[r2SCAN] BaSrTi2N4 [I-4, tetragonal]: density = 4.785 g/cm³, mean distance to the nearest neighbour = 2.112 Å, lattice constant a = 5.691 Å, lattice constant c = 8.072 Å, mean distance from Ba to its 4 nearest neighbours = 2.713 Å, mean distance from Sr to its 4 nearest neighbours = 2.648 Å
[HSE06+D3] Se3S [P1, triclinic]: density = 3.620 g/cm³, mean distance to the nearest neighbour = 2.200 Å, mean distance from S to its nearest neighbour = 2.140 Å, mean distance from Se to its nearest neighbour = 2.220 Å
[PBEsol] Ti6Al2O [Fm-3m, cubic]: longitudinal speed of sound in a polycrystal = 6.997 km/s, transverse speed of sound in a polycrystal = 3.572 km/s, elastic Debye temperature = 486.7 K
[PBEsol] YLuF2Cl4 [C2, monoclinic]: electron effective mass = 1.10 m_e